DFT results

Ca2AuZn4Si3 [P-4m2, tetragonal]
functional: r²SCAN
nearest neighbours (Zn–Si): 2.38 Å
nearest neighbours (Au–Zn): 2.56 Å
nearest neighbours (Ca–Zn): 3.13 Å